DFT results

perovskite potassium cobalt fluoride [Pm3̄m]
functional: PBE
mass per unit volume: 3.737 g/cm³
mean distance to the closest neighbouring atom: 2.219 Å
cell parameter a: 4.099 Å
⟨d⟩ from the Co site to its 6 NNs: 2.050 Å
measured: density = 3.821 g/cm³ (cubic perovskite, 298 K, X-ray density), a = 4.069 Å (perovskite, 298 K, cubic or pseudocubic cell)

h-boron nitride, [11̄00] axis strained uniaxially by -0.75%
functional: GFN1-xTB (tight binding)
energy relative to the unstrained structure: 1.251 meV per atom
stress along the uniaxial loading direction (positive for tension): -5.869 GPa

GeSi3C3Sn [P3m1]
functional: rVV10
density of states within about 0.2 eV of the Fermi energy: 0.214 states/eV per atom

HZO [P4̄m2], [100] axis strained uniaxially by -1%
functional: PET-OMAD-S (machine-learned potential)
mean atomic volume: 10.9 Å³ per atom